Computed values

Q: What does BEEF-vdW on rev-vdW-DF2 geometries give for an ordered monolayer of the carboxylic acid C13H26O2 (R-COOH → RCOO* + H*, R = dodecyl, H* on a surface anion) on adsorbate-free monoclinic ZrO<sub>2</sub>(-111) surface (4.51 molecules/nm², 2 per cell) (remark: not checked against measurements)?
A: The ΔE<sub>rxn</sub> per molecule (vs uncoated surface + gas, negative if favourable) is -2.13 eV.

Task: estimate the r2SCAN with HSE06 band edges result for an In substitutional on Al in Al<sub>7</sub>BN<sub>8</sub> [Cm, No. 8] (ordered compound, not a random alloy, Wyckoff site 4b, 4 × N at d<sub>avg</sub> = 1.90 Å) (remark: a charge may not be stable; the carriers may be the host's own; the host's gap may be too narrow).
Answer: (−/2−) CTL above the VBM 4.92 eV and (−/2−) CTL below the CBM 0.16 eV

Q: What does r2SCAN+rVV10 give for a ferroelectric o-phase (Pca21) Hf<sub>0.5</sub>Zr<sub>0.5</sub>O<sub>2</sub> (111) layer between two grounded N-terminated WN (0001) contacts (6 cation planes thick, ordered alloy, NiAs-type WN strained to fit the film, abrupt single-domain model, polarization counted from cubic fluorite, at the interface that the polarization points away from) (remark: not checked against measurements; an electrode reconstructed)?
A: The areal density of contacts between zirconium in the film and tungsten in the electrode is 2.2 per nm², the length of the shortest contact between zirconium in the film and tungsten in the electrode is 3.92 Å and the mean separation of film Zr and electrode W atoms in contact across the interface is 3.92 Å.

Task: estimate the rev-vdW-DF2 result for free-standing pristine monolayer 1H-NbS2.
Answer: work function 6.26 eV

Task: estimate the transition-state theory on rev-vdW-DF2//r2SCAN+rVV10 result for the reaction As (second layer) + Si (top layer) → As (top layer) + Si (second layer) (direct exchange between the top two layers; the two bonded atoms swap places directly, with no adatom or vacancy to help) on clean Si(001)-2×1 with −1.5% in-plane biaxial strain (2.29 nm² slab cell) (remark: not checked against measurements).
Answer: decadic logarithm of the kinetic constant for passing over the barrier, k in s⁻¹, at 400 °C 6.7, decadic logarithm of the kinetic constant for passing over the barrier, k in s⁻¹, at 600 °C 8.2, decadic logarithm of the kinetic constant for passing over the barrier, k in s⁻¹, at 800 °C 9.2 and decadic logarithm of the kinetic constant for passing over the barrier, k in s⁻¹, at 1000 °C 9.8

Task: estimate the RPBE result for vacancy-trapped nitrogen in Co [Fm-3m, No. 225] (FM order, CN(N–Co) = 5) (remark: rough, from a coarse k-mesh).
Answer: V<sub>rel</sub> 0.9 Å^3

Q: What does r2SCAN + Boltzmann transport with a constant mean free path give for antiperovskite Ti3InC [Pm-3m] (r2SCAN structure) (remark: this method missed its lab check)?
A: The ordinary Hall coefficient R<sub>0</sub> in the weak-field limit at 295 K (negative for electron-like carriers) is 2.23 ×10⁻¹⁰ m³/C.

Task: estimate the ωB97M-V/SMD//B3LYP-D4 result for the aqueous cleavage of the Si-O bond of SiF3-OSO2OH (a cluster model of SiO2 in sulfuric acid) by OH⁻ (3 further explicit waters, etchant at 1 mol/L, associative path) (remark: this method missed its lab check; no saddle was found, so a constrained structure stands in for it).
Answer: E<sub>el</sub>(TS1, Si-O formation) − E<sub>el</sub>(separated reactants) -214.4 kJ mol⁻¹

Task: estimate the RPBE//rev-vdW-DF2 result for the SiH<sub>3</sub>SiH<sub>2</sub>* fragmentation step giving SiH<sub>3</sub>* + SiH<sub>2</sub>* on an Ni(111) slab (remark: not checked against measurements).
Answer: reaction energy at infinite separation of the adsorbed species -0.83 eV

Task: estimate the DFT-PBEsol result for interstitial O at the asymmetric 33.6° grain boundary (-2 -13 5)/(-3 -3 2) (Σ33) in bcc Mo (site ranked 8 of 90 from the most stable by a learned potential, 0.72 solute atoms per nm²) (remark: not checked against measurements).
Answer: segregation energy relative to the most stable bulk Mo site (negative = bound) -1.85 eV

Q: What does PBE0-D3(BJ)//ωB97X-D3(BJ) give for the gas-phase dissociative electron attachment e⁻ + Cu(NH2)(acac) → Cu(NH2) + acac⁻ (acac: acetylacetonato) (remark: not checked against measurements; the double hybrid and the other functionals disagree)?
A: The thermodynamic threshold (T = 0 K) is 0.63 eV.

Task: estimate the r2SCAN+rVV10 result for the reaction Si-Si + HF → Si-F + H-Si of one molecule with one Si-Si bond in amorphous H<sub>12</sub>Si<sub>108</sub> (a-Si:H, 10 at.% H) (at one 2.49 Å bond picked for a low transition state, with the attacked Si bonded to 4 Si, and the leaving Si to 4 Si at angles of 82°, 111° and 132° to the bond, in the product) (remark: a learned potential made the glass).
Answer: Bader charge on Si at the site of attack 0.69 e, AIM charge on the departing silicon atom 0.59 e, Bader effective charge of the F atom originating from the molecule -0.90 e and Bader charge of the transferred hydrogen -0.64 e

Task: estimate the transition-state theory with Eckart tunneling on CCSD(T)//ωB97X-D3(BJ) result for the insertion SnCl<sub>4</sub>(g) + SiF<sub>2</sub>(g) → Sn(SiClF<sub>2</sub>)Cl<sub>3</sub>(g) (remark: the same calculation in ωB97M-V missed its lab check on rates; may be far slower at low pressure; its basis overbinds saddles with such heavy atoms, so the barrier is probably too low).
Answer: decadic logarithm of the reaction rate constant in cm³ per molecule per second at 100 °C in the high-pressure limit -16.6, decadic logarithm of the reaction rate constant in cm³ per molecule per second at 200 °C in the high-pressure limit -16.1, decadic logarithm of the reaction rate constant in cm³ per molecule per second at 300 °C in the high-pressure limit -15.7 and decadic logarithm of the reaction rate constant in cm³ per molecule per second at 400 °C in the high-pressure limit -15.5

Q: What does transition-state theory on optB88-vdW//r2SCAN+rVV10 give for the reaction O-H* + HfCp2Cl2 → O-Hf(C5H5)Cl2* + CpH (HfCp2Cl2 = dichlorobis(cyclopentadienyl)hafnium) at a full inhibitor layer of aniline (bound by aniline + OH* → C6H6N* + H2O; 4.2 per nm²), less one molecule per cell, on amorphous HfO2 with 6.7 OH per nm² (1.19 nm² cell, gas at 10 Pa) (remark: not checked against measurements; from a constrained structure, not a true saddle; one patch of a glass that a learned potential made; other bonds change too; with estimated vibrations)?
A: The log10 of the site-normalised net rate (s⁻¹) at 150 °C, parallel reactions not considered is -18.3, the log10 of the site-normalised net rate (s⁻¹) at 250 °C, parallel reactions not considered is -15.2 and the log10 of the site-normalised net rate (s⁻¹) at 350 °C, parallel reactions not considered is -13.1.

Q: What does optB88-vdW//rev-vdW-DF2 give for CH<sub>3</sub>C(CH)NH<sub>2</sub>(ads) on Rh(111) (remark: the same calculation in rev-vdW-DF2 missed its lab check)?
A: The formation energy relative to CH<sub>4</sub>(g), NH<sub>3</sub>(g) and H<sub>2</sub>(g) is 1.71 eV.

Q: What does PW6B95-D3(BJ)//ωB97X-D3(BJ) give for the gas-phase reaction HfCp2Cl2 + HOSiH2OSiH2OH → Hf(OSiH2OSiH2OH)Cp2Cl + HCl (path: proton relay through the neighboring OH; second reactant: a molecular model of a pair of neighbouring silanols; surface modeled: silica) (remark: not checked against measurements; the direct proton transfer may be lower)?
A: The enthalpy of the singlet transition state relative to the separated reactants at 298 K is 13.6 kJ mol⁻¹.

Task: estimate the HSE06 on r2SCAN geometries result for an In atom (neighbours O at 2.11, 2.15, 2.16, 2.18, 2.23 and 2.33 Å; nearest metal In at 3.07 Å; 3.88 Å from the defect) at an O vacancy (charge +1; the missing O was bonded to 2 In and 2 Zn; nearest metals In at 2.1 Å, Zn at 2.2 Å, In at 2.3 Å, Zn at 2.5 Å and Zn at 3.5 Å) in amorphous phase of In-Ga-Zn-O with 2:1:1 cation stoichiometry (remark: not checked against measurements; a learned potential made the glass; it may ionize in a larger cell; this method's Ga and In couplings were 30 to 70% too small in two measured radicals; the isotropic part lacks core polarization; this form is never the stable one in HSE06).
Answer: ¹¹⁵In isotropic hyperfine coupling constant 72.7 MHz, ¹¹⁵In HFCC (smallest-magnitude principal component) 72.3 MHz, ¹¹⁵In HFCC (intermediate-magnitude principal component) 72.6 MHz and largest-magnitude eigenvalue of the In-115 hyperfine matrix 73.2 MHz

Task: estimate the ωB97M-V//ωB97X-D3(BJ) result for gaseous Rh(OAc) (name: (acetato)rhodium) (remark: the singlet is spin-contaminated, so the true gap may differ much).
Answer: E<sub>el</sub>(S = 0) − E<sub>el</sub>(S = 1) 0.18 eV

Q: What does rev-vdW-DF2//r2SCAN+rVV10 give for (1,3-cyclohexadiene)(p-cymene)ruthenium adsorbed on a full inhibitor layer of butanethiol (bound by BuSH → C4H9S* + ½ H2; 5.7 per nm²) on bare Ru(0001) (1.57 nm² cell) (remark: not checked against measurements)?
A: The molecular adsorption energy, E(surface + molecule) − E(surface) − E(molecule) is -0.59 eV.

Q: What does harmonic transition-state theory on rev-vdW-DF2 give for the reaction SiH2I* → SiH2* + I* on Si-terminated Mo3Si(110) (remark: this method missed its lab check on barriers)?
A: The decadic logarithm of the forward rate coefficient in s⁻¹ at 200 °C is 10.8, the decadic logarithm of the forward rate coefficient in s⁻¹ at 300 °C is 11.1, the decadic logarithm of the forward rate coefficient in s⁻¹ at 400 °C is 11.4 and the base-10 logarithm of the per-site reverse rate constant in s⁻¹ at 300 °C and unit coverages is 7.6.

Task: estimate the r2SCAN+rVV10 result for wurtzite ZnO with Li on 8.33% of the cation sites and Sc on 8.33% of the cation sites (stress-free, one quasi-random Zn40Li4Sc4O48 cell).
Answer: Bader charge of Zn (average) 1.28 e, Bader charge of Li (average) 0.89 e, Bader charge of Sc (average) 2.03 e and Bader charge of O (average) -1.31 e

Q: What does ωB97X-D3(BJ) give for gaseous SiF(OMe)⁻ (doublet, anion of: fluoro(methoxo)silicon) (remark: the ion is at best metastable)?
A: The energy of zero-point vibrations is 1.185 eV, the ω<sub>min</sub> (harmonic) is 102 cm-1 and the ω<sub>max</sub> (harmonic) is 3046 cm-1.

Q: What does HSE06 on r2SCAN geometries give for an O atom (bonded to 2 In and 1 Ga; 2.90 Å from the defect) at interstitial H (charge -1; as H on metal; nearest metals Ga at 1.5 Å, Ga at 2.5 Å, Zn at 2.8 Å, Ga at 3.3 Å and Ga at 3.4 Å) in amorphous InGaZnO4 of low density (5.53 g/cm³) (remark: such values missed their lab check; a learned potential made the glass; usually not the lowest form at this charge; includes a lasting rearrangement of the glass)?
A: The nuclear quadrupole coupling constant C_Q of ¹⁷O is 4.69 MHz.

Task: estimate the r2SCAN on HSE06 geometries result for C on O's site next to C on Si's site in alpha-quartz SiO2 [P3221] (charge +1, spin 1/2, about C1 symmetry, nucleus: Si with 3 O at 1.60 to 1.62 Å and 1 C at 1.93 Å, 1.93 Å from the atom with the most spin).
Answer: N↑ − N↓ in the atom's Voronoi cell 0.003 electrons